DFT results

At the DFT-HSE06 level, Ga-site W with added H close to the a-HfO2/a-InGaZnO4 interface (at a depth of 1.4 Å in amorphous InGaZnO4 from interface 1) (remark: one site in one model; this method missed its lab check) shows an isotropic W-183 hyperfine coupling of the atom with the most spin (charge state +1) of -154.6 MHz.